First-principles data

formula; space group; case; functional; remark; result
zirconium niobium telluride Zr3NbTe8; R-3m, rhombohedral; Sb substituting for Nb, 1 out of 4; rVV10; -; density of states within about 0.4 eV of the Fermi level 0.479 states/eV per atom
scandium tin arsenide Sc2SnAs; R-3m, rhombohedral; neutral Sc-on-As antisite, 28 atoms per supercell; r²SCAN; -; density of states within about 0.4 eV of the Fermi level 0.662 states/eV per atom
Hf-Cu compound HfCu2; P6/mmm, hexagonal; Au substituting for Cu, 1 out of 24; HISS; -; density of states within about 0.4 eV of the Fermi level 0.384 states/eV per atom
calcium iron oxide Ca3FeO; Pm-3m, cubic; -; LDA (VWN); -; "density of states within about 0.4 eV of the Fermi level 1.359 states/eV per atom; spin polarisation near the Fermi level -62.23 %; largest spin moment on one atom 2.783 μB"
PtSeTe; P3m1; neutral Te vacancy (site 4 of 4), 36-atom cell; WC; -; density of states within about 0.4 eV of the Fermi level 0.369 states/eV per atom
yttrium gallium selenide Y2Ga2Se; R-3m, rhombohedral; -; OFR2; -; density of states within about 0.4 eV of the Fermi level 0.234 states/eV per atom
Sc-Zn-Ga-Al compound ScZnGaAl; Pmmm, orthorhombic; Hf substituting for Sc, 1 out of 8; r²SCAN; -; density of states within about 0.4 eV of the Fermi level 0.284 states/eV per atom
Yb2FeS4; I41/amd; -; r²SCAN; -; "density of states within about 0.4 eV of the Fermi level 0.945 states/eV per atom; spin polarisation near the Fermi level 15.56 %; largest spin moment on one atom 3.683 μB"
Pt-Pd-Au-Ga compound PtPdAuGa; P4mm, tetragonal; -; OFR2; -; density of states within about 0.4 eV of the Fermi level 0.278 states/eV per atom
V-Pd compound V5Pd; C2/m, monoclinic; -; SOGGA; -; density of states within about 0.4 eV of the Fermi level 1.053 states/eV per atom
MgScIr4Ga2; P4/mmm; neutral Ga-on-Mg antisite, 32-atom cell; optB88-vdW; -; density of states within about 0.4 eV of the Fermi level 0.172 states/eV per atom
Sn2GeSi; Pm, monoclinic; Sb substituting for Sn (site 4 of 6), 1 out of 12; r²SCAN; -; density of states within about 0.4 eV of the Fermi level 0.164 states/eV per atom
Hf3Zr2Se6Te4; P3m1; -; HSE06+D3(BJ); -; density of states within about 0.4 eV of the Fermi level 0.157 states/eV per atom
MgYPd5AsP; P4mm, tetragonal; -; LDA; -; density of states within about 0.4 eV of the Fermi level 0.309 states/eV per atom
manganese zinc tin oxide MnZnSnO4; Imma, orthorhombic; Pb substituting for Sn, 1 out of 4; r²SCAN; -; density of states within about 0.4 eV of the Fermi level 0.196 states/eV per atom
TaSnSe2; P-6m2; -; PBEsol; -; density of states within about 0.4 eV of the Fermi level 0.385 states/eV per atom
lanthanum nickel silicide La3Ni2Si3; Cmcm, orthorhombic; -; HSE06; -; density of states within about 0.4 eV of the Fermi level 0.450 states/eV per atom
nickel germanide (NiGe); P4/nmm, tetragonal; Pt substituting for Ni, 1 out of 16; PBEsol; -; density of states within about 0.4 eV of the Fermi level 0.338 states/eV per atom
Mg-Rh-Pd compound Mg6Rh2Pd; P-3m1, trigonal; -; HSE06; -; density of states within about 0.4 eV of the Fermi level 0.257 states/eV per atom
CaPd2Au4; I4/mmm; Ga substituting for Au, 1 in 16; r²SCAN; -; density of states within about 0.4 eV of the Fermi level 0.316 states/eV per atom
PtZn7; Fm-3m; Au substituting for Pt, 1 in 4; HSE06; -; density of states within about 0.4 eV of the Fermi level 0.235 states/eV per atom
Sr5Ag2In; Fmmm; -; HISS; -; density of states within about 0.4 eV of the Fermi level 0.606 states/eV per atom
Sc6P2As3Sb; C2/m, monoclinic; -; HSE06; -; density of states within about 0.4 eV of the Fermi level 0.098 states/eV per atom
cobalt gold silicide Co2AuSi4; R-3m, rhombohedral; As substituting for Si (10-fold site), 1 out of 16; LDA; -; density of states within about 0.4 eV of the Fermi level 0.380 states/eV per atom
Zr-Ir-Co compound ZrIrCo4; F-43m, cubic; Ni substituting for Co, 1 out of 16; HSE06; -; "density of states within about 0.4 eV of the Fermi level 0.368 states/eV per atom; spin polarisation near the Fermi level -5.04 %; net spin moment of the cell 33.24 μB; largest spin moment on one atom 2.183 μB"
A15 Nb3Si; -; Pd substituting for Si, 1 out of 8; PBEsol; -; density of states within about 0.4 eV of the Fermi level 1.015 states/eV per atom
magnesium copper oxide MgCu2O3; Pmmn, orthorhombic; F substituting for O (4-fold site), 1 out of 24; r²SCAN; -; density of states within about 0.4 eV of the Fermi level 0.369 states/eV per atom
Al4N2PAs; P3m1, trigonal; -; LDA; -; density of states within about 0.4 eV of the Fermi level 0.050 states/eV per atom
Ga8N3P3Sb2; P1, triclinic; Si substituting for N (site 3 of 3), 1 out of 6; TASK; -; density of states within about 0.4 eV of the Fermi level 0.074 states/eV per atom
half-Heusler ZrRuSb; -; Pb substituting for Sb, 12.5% Pb-doped; r²SCAN; -; density of states within about 0.4 eV of the Fermi level 1.060 states/eV per atom
Zr-Pt-Al compound ZrPtAl; P-62c, hexagonal; neutral Xe at an interstitial site, 36 atoms per supercell; TM; doubtful: the average over energy may be far from the value at the Fermi level itself, and can even change the other way; density of states within about 0.4 eV of the Fermi level 0.455 states/eV per atom
SnPt3SSe7; P3m1, trigonal; neutral O at an interstitial site, 48 atoms per supercell; OFR2; -; density of states within about 0.4 eV of the Fermi level 0.142 states/eV per atom